tetragonal CuAgGaBO4 in I-4 by PBEsol → lowest optical phonon at the zone centre (negative if imaginary) -63.76 cm⁻¹
orthorhombic ordered AlAs0.5Sb0.5 in C222 by r2SCAN → hole mass (harmonic mean over directions) 0.273 m_e
trigonal NbTiS3Te in P3m1 by r2SCAN+D3(BJ) → energy of formation -1.2 eV per atom
rhombohedral Ga2O3 in R3m by EV93 → computed smallest direct gap 2.500 eV [experimental value: Ga2O3 (β, C2/m): smallest direct gap 4.9 eV (ARPES)]
orthorhombic AgCu2PS4 in Pmn2_1, (001) biaxial strain, ε = -0.8% by mBEEF → computed smallest direct gap 1.904 eV
tetragonal ZrRh2Cu in P4/mmm by HSE06 → density of states within about 0.2 eV of the Fermi level 0.428 states/eV per atom, mean Fermi velocity 5.248 10⁵ m/s, shear modulus (Hill average) 88.71 GPa, Young's modulus (Hill average) 231.5 GPa, elastic constant C11 283.1 GPa, elastic constant C12 143.4 GPa
rhombohedral ordered TiW0.25Mo0.75C in R3m by PET-MAD-S 1.6 (machine-learned potential) → volume 13 Å³ per atom
cubic Ti3TaC in Pm-3m by PBEsol → volume 15 Å³ per atom
trigonal Hf2SnS2Se4 in P3m1, (0001) biaxial strain, ε = -3% by HISS → computed smallest direct gap 2.162 eV
Pd3CuZn2 in P4/mmm by HSE06 → density of states within about 0.2 eV of the Fermi level 0.229 states/eV per atom
orthorhombic PH2F3 in Cmcm, 1 GPa by GLLB-SC → computed band gap 10.7 eV
rhombohedral Al2N in R-3m by rVV10 (remark: without LO-TO splitting) → top optical phonon 571 cm⁻¹
HfW2C2 in R-3m by LAK → density of states within about 0.2 eV of the Fermi level 0.402 states/eV per atom
trigonal Li3TbBi2 in P-3m1 by PET-OMat-S (machine-learned potential) → energy of formation -0.7 eV per atom
monoclinic Ta2NbV3AsP5 in Cm by vdW-DF3-opt2 → density of states within about 0.4 eV of the Fermi level 0.363 states/eV per atom
tetragonal Hf4RhZn in P4/mmm, (001) biaxial strain, ε = +2% by optB88-vdW → density of states within about 0.2 eV of the Fermi level 0.614 states/eV per atom
geversite (PtSb2), (001) biaxial strain, ε = -2.25% by SevenNet-0 (machine-learned potential) → lowest optical phonon at the zone centre (negative if imaginary) 39.23 cm⁻¹
tetragonal Ga6P3As2Sb in P-4m2 by PET-MAD-S 1.6 (machine-learned potential) → energy of formation -0.4 eV per atom
trigonal ordered Cs1.5Na0.5Mo0.5W0.5O4 in P3m1, +1% (0001) biaxial strain, out-of-plane dimension fixed by WC → computed smallest direct gap 4.722 eV
tetragonal Sc2AgGa in P4/mmm by r2SCAN (remark: doubtful) → mean Fermi velocity 3.477 10⁵ m/s
orthorhombic Ba3Sr4O7 in Immm, -2.4% axial strain in the [001] direction by rigid-ion Morse (force field) → energy relative to the unstrained cell 2.481 meV/atom, uniaxial stress, positive in tension -1.764 GPa
SrInGa in P3m1 by PET-MAD-S 1.6 (machine-learned potential) (remark: doubtful: it relaxed to a cell whose proportions differ from the given one's by over 8%) → energy of formation -0.6 eV per atom
tetragonal K4OBrI in I4mm by SevenNet-l3i5 (machine-learned potential) → energy of formation -1.5 eV per atom
trigonal ordered MgSe0.5Te0.5 in P3m1, (0001) biaxial strain, ε = -0.5% by CHGNet 0.3.0 (machine-learned potential) → energy relative to the unstrained cell 0.149 meV/atom, mean in-plane stress, positive in tension -0.161 GPa